DFT results

| Crystal | Case | Functional | Remark | Shortest Si_ads–H_surf bond distance [Å] | Largest change in Si-H bond length on adsorption [Å] |
|---|---|---|---|---|---|
| SiH2 adsorption on Si(100)-2×1 with a single H on each atom of every dimer | coverage 0.85 per nm², intact | r2SCAN+rVV10 | at best metastable, as a reacted form is lower in r2SCAN+rVV10 | 1.63 | -0.007 |